Relaxed structures from a DFT study of Cr on Si's site at the 90° Shockley partial in Si (Fd-3m)

They can include metastable forms and reference structures, such as a clean host or a free molecule. Learned potentials proposed many of the starting structures, and made any amorphous part.

The defect in the dipole's cell (CrSi575, net moment 2 μB), relaxed in r2SCAN:
576
Lattice="18.8602 -18.9094 0.0129 21.0645 18.9094 -0.0214 0 0 15.3992" pbc="T T T"
Si 19.644 -16.152 0.018
Si 21.832 -15.353 0.019
Si 21.741 -12.996 0.012
Si 17.306 -12.196 0.011
Si 23.926 -12.169 0.01
Si 10.555 -9.852 0.007
Si 17.268 -9.831 0.008
Si 23.898 -9.829 0.006
Si 19.492 -9.051 0.008
Si 19.517 -6.691 0.008
Si 28.338 -5.958 0.014
Si 8.258 -5.885 0.007
Si 15.073 -5.89 0.002
Si 21.744 -5.907 0.005
Si 28.384 -3.621 0.016
Si 34.776 -3.603 0.01
Si 15.168 -3.525 0.002
Si 21.843 -3.547 0.003
Si 3.674 -2.762 0.021
Si 17.442 -2.752 0.002
Si 17.742 -0.402 0.012
Si 36.674 -0.408 -0.007
Si 1.077 0.393 0.036
Si 20.268 2.749 0.004
Si 7.344 2.788 0.001
Si 13.749 2.896 0.016
Si 22.521 3.54 0.002
Si 29.368 3.456 0.017
Si 15.958 3.611 0.006
Si 36.259 3.562 -0.011
Si 29.374 5.849 -0.004
Si 16.017 5.947 0.01
Si 22.623 5.899 0
Si 18.229 6.716 0.003
Si 24.871 6.667 0.002
Si 24.896 9.036 0.001
Si 11.644 9.062 -0.007
Si 18.246 9.063 0.008
Si 13.844 9.84 0.028
Si 27.132 9.821 0.01
Si 20.455 9.851 -0.001
Si 20.416 12.207 0
Si 27.103 12.198 0
Si 16.003 12.966 0.003
Si 22.627 12.992 -0.004
Si 22.53 15.351 -0.003
Si 18.083 16.14 0.002
Si 3.344 -0.402 0.083
Si 7.63 0.425 0.072
Si 13.812 12.176 0.066
Si 30.531 -2.706 0.2
Si 13.352 0.614 0.261
Si 30.86 -0.376 0.836
Si 11.138 0.616 1.253
Si 33.184 -0.537 1.716
Si 11.719 -3.423 1.804
Si 27.621 -0.644 1.817
Si 10.583 2.867 1.759
Si 16.33 -16.143 1.941
Si 18.53 -15.347 1.944
Si 18.426 -12.991 1.937
Si 25.028 -12.963 1.922
Si 13.941 -12.211 1.932
Si 20.632 -12.206 1.935
Si 20.593 -9.852 1.931
Si 13.915 -9.831 1.925
Si 27.188 -9.823 1.907
Si 22.799 -9.063 1.933
Si 29.405 -9.097 1.928
Si 9.436 -9.042 1.938
Si 16.15 -9.044 1.936
Si 29.395 -6.777 1.935
Si 16.174 -6.673 1.939
Si 22.815 -6.719 1.93
Si 9.435 -6.637 1.927
Si 25.026 -5.957 1.923
Si 18.419 -5.9 1.935
Si 11.687 -5.822 1.867
Si 25.084 -3.62 1.921
Si 4.83 -3.539 1.949
Si 18.519 -3.538 1.938
Si 27.301 -2.93 1.946
Si 20.77 -2.751 1.928
Si 33.691 -2.829 1.936
Si 14.057 -2.699 1.906
Si 21.051 -0.401 1.912
Si 23.326 0.384 1.854
Si 37.697 0.404 1.924
Si 23.636 2.732 1.912
Si 30.626 2.731 1.895
Si 4.079 2.757 1.934
Si 16.972 2.76 1.936
Si 19.201 3.548 1.931
Si 25.939 3.469 1.904
Si 32.874 3.493 1.903
Si 6.23 3.604 1.904
Si 12.717 3.731 1.92
Si 19.301 5.904 1.928
Si 26 5.85 1.914
Si 32.777 5.875 1.907
Si 12.738 6.038 1.931
Si 28.261 6.614 1.941
Si 14.951 6.748 1.935
Si 21.527 6.695 1.925
Si 8.345 6.764 1.861
Si 28.274 9.02 1.934
Si 14.949 9.078 1.947
Si 21.556 9.056 1.926
Si 23.783 9.839 1.924
Si 17.149 9.858 1.931
Si 17.106 12.202 1.932
Si 23.753 12.206 1.924
Si 19.301 12.994 1.926
Si 25.977 13.003 1.925
Si 19.198 15.345 1.922
Si 21.387 16.142 1.919
Si 21.071 18.501 1.931
Si 31.572 -5.972 2.017
Si 7.054 -2.709 1.955
Si 14.532 -0.371 2.008
Si 4.476 0.41 2.002
Si 16.75 0.405 1.959
Si 31.526 -3.637 2.084
Si 6.79 -0.342 2.107
Cr 29.421 0.746 2.564
Si 11.235 -0.341 3.462
Si 26.597 0.297 3.746
Si 34.23 0.348 3.693
Si 9.472 3.681 3.695
Si 26.09 -9.077 3.84
Si 12.782 -9.029 3.843
Si 12.792 -6.629 3.823
Si 21.844 -3.553 3.85
Si 24.073 -2.773 3.845
Si 10.657 -2.648 3.752
Si 24.332 -0.422 3.791
Si 36.548 -0.408 3.794
Si 27.038 2.638 3.837
Si 34.013 2.719 3.835
Si 13.69 2.784 3.826
Si 22.538 3.534 3.838
Si 36.231 3.542 3.841
Si 22.636 5.899 3.842
Si 9.454 6.006 3.764
Si 31.628 6.63 3.843
Si 24.887 6.669 3.836
Si 24.915 9.048 3.841
Si 27.154 9.85 3.848
Si 20.407 12.196 3.849
Si 27.146 12.245 3.844
Si 22.616 12.982 3.846
Si 22.512 15.339 3.843
Si 18.087 16.154 3.841
Si 19.651 -16.148 3.87
Si 21.836 -15.346 3.87
Si 15.078 -13.001 3.858
Si 21.737 -12.996 3.862
Si 17.3 -12.209 3.861
Si 23.93 -12.2 3.857
Si 10.551 -9.872 3.858
Si 23.891 -9.858 3.855
Si 17.268 -9.844 3.858
Si 19.492 -9.06 3.857
Si 26.09 -6.751 3.853
Si 19.521 -6.7 3.856
Si 28.307 -6.051 3.864
Si 15.055 -5.867 3.862
Si 21.745 -5.91 3.854
Si 8.321 -5.806 3.861
Si 28.325 -3.747 3.88
Si 34.785 -3.583 3.871
Si 15.127 -3.49 3.868
Si 8.307 -3.39 3.853
Si 3.649 -2.771 3.865
Si 17.421 -2.74 3.865
Si 3.33 -0.41 3.872
Si 17.726 -0.39 3.92
Si 1.097 0.401 3.85
Si 13.432 0.427 3.899
Si 20 0.397 3.869
Si 20.282 2.748 3.851
Si 7.299 2.89 3.856
Si 29.42 3.312 3.919
Si 15.906 3.56 3.855
Si 29.392 5.761 3.862
Si 15.994 5.913 3.858
Si 18.21 6.694 3.851
Si 11.646 6.773 3.852
Si 18.234 9.045 3.85
Si 11.639 9.093 3.86
Si 13.85 9.837 3.875
Si 20.444 9.84 3.85
Si 13.825 12.165 3.905
Si 16.004 12.98 3.86
Si 30.439 -2.831 4.033
Si 7.703 0.599 4.124
Si 29.855 -0.601 4.615
Si 9.907 0.606 5.124
Si 27.676 -0.64 5.589
Si 10.45 2.849 5.627
Si 11.708 -3.433 5.737
Si 33.406 -0.423 5.737
Si 23.335 0.388 5.749
Si 37.687 0.396 5.713
Si 8.36 6.743 5.714
Si 21.094 18.508 5.747
Si 16.31 -16.152 5.791
Si 18.516 -15.357 5.795
Si 18.419 -12.998 5.79
Si 25.026 -12.95 5.796
Si 13.948 -12.203 5.781
Si 20.627 -12.211 5.788
Si 20.589 -9.856 5.786
Si 13.919 -9.828 5.768
Si 27.196 -9.834 5.761
Si 9.433 -9.051 5.783
Si 22.796 -9.067 5.78
Si 29.401 -9.071 5.798
Si 16.154 -9.046 5.78
Si 29.397 -6.751 5.809
Si 16.181 -6.679 5.776
Si 22.812 -6.722 5.782
Si 9.433 -6.649 5.782
Si 25.021 -5.956 5.777
Si 31.593 -5.985 5.846
Si 18.425 -5.905 5.779
Si 11.68 -5.831 5.761
Si 4.813 -3.556 5.78
Si 25.076 -3.623 5.782
Si 18.531 -3.546 5.777
Si 27.282 -2.92 5.783
Si 20.781 -2.754 5.777
Si 33.692 -2.785 5.793
Si 7.022 -2.712 5.769
Si 14.016 -2.693 5.816
Si 21.082 -0.406 5.777
Si 4.314 0.403 5.824
Si 16.592 0.412 5.842
Si 23.63 2.737 5.761
Si 4.082 2.768 5.783
Si 16.96 2.755 5.782
Si 19.197 3.542 5.772
Si 25.919 3.49 5.755
Si 32.871 3.511 5.786
Si 6.239 3.625 5.8
Si 12.663 3.585 5.753
Si 12.707 5.93 5.761
Si 19.299 5.902 5.774
Si 25.994 5.863 5.759
Si 32.793 5.882 5.772
Si 28.255 6.618 5.772
Si 14.916 6.707 5.782
Si 21.529 6.686 5.768
Si 14.932 9.049 5.797
Si 21.555 9.047 5.771
Si 28.271 9.019 5.766
Si 17.14 9.829 5.774
Si 23.783 9.827 5.767
Si 17.108 12.173 5.77
Si 23.748 12.193 5.767
Si 19.297 12.992 5.772
Si 25.969 12.988 5.766
Si 19.2 15.349 5.767
Si 21.392 16.145 5.768
Si 31.561 -3.659 5.901
Si 6.524 -0.377 5.884
Si 14.269 -0.332 5.944
Si 30.661 2.655 5.898
Si 31.222 0.35 6.226
Si 9.813 -0.375 7.31
Si 10.405 -2.683 7.595
Si 24.441 -0.418 7.646
Si 26.753 0.32 7.569
Si 34.51 0.37 7.627
Si 9.469 3.673 7.587
Si 9.446 5.995 7.641
Si 19.646 -16.152 7.72
Si 21.833 -15.352 7.72
Si 15.077 -12.994 7.713
Si 21.743 -12.994 7.713
Si 17.298 -12.201 7.715
Si 23.927 -12.166 7.712
Si 10.552 -9.865 7.711
Si 17.265 -9.836 7.711
Si 23.901 -9.824 7.708
Si 12.787 -9.051 7.694
Si 19.49 -9.053 7.71
Si 26.108 -9.044 7.686
Si 12.814 -6.665 7.672
Si 19.518 -6.692 7.71
Si 26.126 -6.704 7.701
Si 8.257 -5.887 7.705
Si 15.07 -5.894 7.702
Si 21.745 -5.905 7.707
Si 28.339 -5.939 7.728
Si 28.383 -3.595 7.74
Si 34.796 -3.626 7.693
Si 8.181 -3.513 7.696
Si 15.167 -3.528 7.701
Si 21.847 -3.546 7.708
Si 3.671 -2.762 7.719
Si 17.441 -2.753 7.701
Si 24.081 -2.76 7.703
Si 17.747 -0.404 7.705
Si 36.719 -0.408 7.676
Si 1.074 0.393 7.736
Si 19.991 0.397 7.683
Si 20.274 2.748 7.696
Si 27.035 2.678 7.668
Si 34.025 2.707 7.716
Si 7.344 2.787 7.7
Si 13.75 2.896 7.714
Si 29.342 3.423 7.737
Si 22.531 3.535 7.689
Si 15.958 3.614 7.705
Si 36.232 3.551 7.706
Si 29.37 5.818 7.708
Si 22.628 5.895 7.693
Si 16.016 5.952 7.708
Si 31.614 6.643 7.692
Si 11.65 6.738 7.683
Si 18.229 6.717 7.7
Si 24.877 6.659 7.69
Si 24.898 9.03 7.693
Si 11.646 9.06 7.693
Si 18.244 9.065 7.703
Si 13.847 9.835 7.726
Si 27.135 9.809 7.696
Si 20.454 9.85 7.697
Si 20.414 12.207 7.697
Si 27.104 12.19 7.691
Si 16.014 12.948 7.694
Si 22.625 12.991 7.694
Si 22.526 15.351 7.694
Si 18.095 16.137 7.696
Si 3.341 -0.402 7.783
Si 7.628 0.424 7.772
Si 13.819 12.17 7.762
Si 30.592 -2.848 7.873
Si 13.352 0.614 7.959
Si 31.142 -0.613 8.406
Si 11.138 0.616 8.951
Si 33.341 -0.601 9.399
Si 11.718 -3.423 9.503
Si 10.584 2.867 9.458
Si 16.329 -16.146 9.643
Si 18.53 -15.346 9.644
Si 18.428 -12.989 9.637
Si 25.029 -12.964 9.621
Si 13.902 -12.253 9.634
Si 20.634 -12.2 9.635
Si 13.895 -9.86 9.626
Si 20.6 -9.844 9.631
Si 27.189 -9.824 9.606
Si 16.135 -9.061 9.636
Si 29.407 -9.099 9.628
Si 9.432 -9.04 9.636
Si 22.807 -9.046 9.633
Si 29.4 -6.78 9.637
Si 16.166 -6.685 9.638
Si 22.833 -6.696 9.631
Si 9.434 -6.636 9.625
Si 18.412 -5.907 9.635
Si 25.048 -5.916 9.625
Si 11.686 -5.822 9.565
Si 25.136 -3.564 9.628
Si 4.828 -3.542 9.646
Si 18.514 -3.542 9.638
Si 33.742 -2.894 9.643
Si 20.764 -2.753 9.628
Si 14.056 -2.698 9.604
Si 21.04 -0.4 9.612
Si 27.612 -0.44 9.599
Si 23.308 0.388 9.562
Si 37.697 0.401 9.632
Si 23.626 2.736 9.613
Si 4.081 2.756 9.633
Si 16.976 2.761 9.632
Si 32.738 3.387 9.627
Si 19.206 3.549 9.626
Si 25.921 3.484 9.611
Si 6.232 3.603 9.604
Si 12.719 3.729 9.619
Si 32.726 5.802 9.615
Si 19.302 5.906 9.625
Si 25.994 5.861 9.614
Si 12.741 6.036 9.63
Si 28.254 6.628 9.643
Si 21.53 6.693 9.62
Si 8.346 6.763 9.561
Si 14.951 6.751 9.636
Si 28.269 9.026 9.628
Si 21.556 9.054 9.623
Si 23.784 9.835 9.619
Si 17.151 9.855 9.632
Si 17.108 12.198 9.635
Si 23.752 12.203 9.621
Si 19.302 12.991 9.627
Si 25.977 12.999 9.618
Si 19.198 15.342 9.624
Si 21.387 16.14 9.621
Si 21.071 18.5 9.635
Si 31.588 -6.004 9.73
Si 27.353 -2.796 9.663
Si 7.051 -2.71 9.654
Si 14.534 -0.37 9.704
Si 4.472 0.408 9.704
Si 16.754 0.406 9.654
Si 30.39 2.643 9.723
Si 14.949 9.082 9.652
Si 31.566 -3.681 9.808
Si 6.787 -0.344 9.807
Si 29.803 0.342 10.045
Si 11.237 -0.341 11.16
Si 34.231 0.339 11.423
Si 9.473 3.68 11.394
Si 26.091 -9.075 11.538
Si 12.778 -9.027 11.541
Si 26.092 -6.748 11.549
Si 12.792 -6.628 11.52
Si 21.843 -3.553 11.548
Si 24.068 -2.765 11.544
Si 10.657 -2.647 11.45
Si 24.29 -0.41 11.518
Si 36.547 -0.414 11.507
Si 26.507 0.363 11.479
Si 33.992 2.708 11.526
Si 13.693 2.784 11.525
Si 22.534 3.537 11.542
Si 36.216 3.534 11.534
Si 22.634 5.902 11.543
Si 9.455 6.004 11.463
Si 31.612 6.639 11.545
Si 24.883 6.674 11.54
Si 24.912 9.052 11.542
Si 27.15 9.859 11.544
Si 27.144 12.251 11.541
Si 22.616 12.98 11.546
Si 22.511 15.338 11.545
Si 19.656 -16.149 11.567
Si 21.84 -15.346 11.568
Si 15.071 -13.009 11.554
Si 21.739 -12.995 11.56
Si 17.294 -12.213 11.558
Si 23.931 -12.199 11.555
Si 10.55 -9.867 11.555
Si 23.892 -9.856 11.553
Si 17.265 -9.848 11.555
Si 19.489 -9.061 11.555
Si 19.519 -6.701 11.553
Si 28.307 -6.045 11.556
Si 15.053 -5.867 11.56
Si 21.743 -5.908 11.553
Si 8.32 -5.803 11.559
Si 28.329 -3.737 11.568
Si 34.799 -3.603 11.6
Si 15.125 -3.49 11.566
Si 8.307 -3.388 11.551
Si 3.649 -2.774 11.565
Si 17.418 -2.739 11.563
Si 3.326 -0.412 11.575
Si 17.722 -0.389 11.619
Si 1.091 0.399 11.558
Si 13.436 0.427 11.597
Si 19.992 0.399 11.569
Si 26.994 2.69 11.57
Si 20.279 2.75 11.552
Si 7.3 2.888 11.555
Si 15.909 3.56 11.554
Si 29.36 5.825 11.598
Si 15.996 5.913 11.558
Si 18.212 6.694 11.551
Si 11.648 6.769 11.55
Si 18.235 9.046 11.553
Si 11.642 9.087 11.558
Si 13.851 9.835 11.588
Si 20.446 9.838 11.55
Si 13.827 12.164 11.631
Si 20.407 12.195 11.552
Si 16.01 12.965 11.573
Si 18.093 16.149 11.551
Si 30.455 -2.857 11.744
Si 29.328 3.429 11.664
Si 7.704 0.597 11.823
Si 29.894 -0.607 12.254
Si 9.909 0.605 12.823
Si 27.678 -0.634 13.222
Si 10.451 2.849 13.327
Si 11.709 -3.431 13.436
Si 37.669 0.392 13.432
Si 8.36 6.743 13.412
Si 16.317 -16.153 13.478
Si 18.521 -15.357 13.487
Si 18.42 -12.998 13.485
Si 25.027 -12.95 13.494
Si 13.949 -12.199 13.476
Si 20.628 -12.211 13.485
Si 20.589 -9.855 13.483
Si 13.919 -9.824 13.464
Si 27.197 -9.835 13.457
Si 22.796 -9.066 13.477
Si 29.404 -9.075 13.491
Si 9.431 -9.041 13.48
Si 16.154 -9.044 13.477
Si 29.4 -6.755 13.498
Si 16.18 -6.677 13.474
Si 22.812 -6.721 13.478
Si 9.433 -6.642 13.48
Si 25.021 -5.955 13.472
Si 18.424 -5.904 13.477
Si 11.681 -5.827 13.459
Si 4.814 -3.556 13.481
Si 25.077 -3.621 13.472
Si 18.527 -3.545 13.475
Si 27.284 -2.916 13.469
Si 20.776 -2.753 13.474
Si 33.677 -2.778 13.502
Si 7.024 -2.712 13.469
Si 14.017 -2.692 13.515
Si 21.062 -0.403 13.486
Si 33.368 -0.419 13.462
Si 4.316 0.402 13.523
Si 16.591 0.412 13.543
Si 23.301 0.397 13.465
Si 23.614 2.746 13.478
Si 4.083 2.767 13.482
Si 16.96 2.755 13.483
Si 19.196 3.542 13.474
Si 25.897 3.509 13.485
Si 32.866 3.52 13.474
Si 6.24 3.624 13.499
Si 12.664 3.584 13.452
Si 12.708 5.929 13.462
Si 19.299 5.902 13.476
Si 25.983 5.881 13.476
Si 32.793 5.89 13.463
Si 14.918 6.703 13.484
Si 21.528 6.687 13.47
Si 28.233 6.672 13.489
Si 14.934 9.045 13.504
Si 21.555 9.048 13.473
Si 28.26 9.055 13.476
Si 17.141 9.828 13.482
Si 23.783 9.828 13.47
Si 17.108 12.172 13.486
Si 23.748 12.194 13.469
Si 19.297 12.991 13.477
Si 25.97 12.988 13.468
Si 19.201 15.349 13.478
Si 21.393 16.144 13.473
Si 21.082 18.506 13.457
Si 31.583 -5.956 13.566
Si 6.525 -0.377 13.583
Si 14.268 -0.331 13.645
Si 30.646 2.68 13.559
Si 31.535 -3.619 13.657
Si 31.177 0.373 13.942
Si 9.814 -0.374 15.009
Si 26.78 0.295 15.244
Si 10.406 -2.682 15.295
Si 24.448 -0.422 15.331
Si 9.469 3.673 15.286
Si 9.445 5.996 15.34
Si 15.088 -12.983 15.405
Si 12.793 -9.042 15.391
Si 26.106 -9.049 15.382
Si 12.816 -6.659 15.37
Si 26.122 -6.712 15.394
Si 8.182 -3.512 15.397
Si 24.076 -2.765 15.392
Si 19.982 0.399 15.393
Si 34.449 0.376 15.362
Si 27.061 2.663 15.372
Si 34.06 2.73 15.383
Si 11.65 6.74 15.382
Si 31.625 6.66 15.385
